The reaction Al* + 3 F* + CH3SH(g) → AlF2(SCH3)(g) + HF(g) at the added Al atom (originally bonded to 5 F) on α-AlF3(01-12) with one extra AlF3 formula unit (in-plane supercell area: 1.92 nm2) was studied in HSE06-D3(BJ)//r2SCAN+rVV10 (remark: r2SCAN+rVV10 missed its lab check on which materials etch), where its overall reaction energy, normalized per atom removed equals 3.82 eV.